DFT results

Within PBEsol ΔSCF on r2SCAN geometries, the Vac_Te-Vac_Te complex in sphalerite-type CdTe (charge +2, atom: Cd with 1 Cd at 2.76 Å and 2 Te at 3.01 Å, part of the defect) (remark: such values missed their lab check, which had only other elements) is found to have a core-level Cd 3d binding-energy shift (relative to the perfect crystal) of 0.25 eV.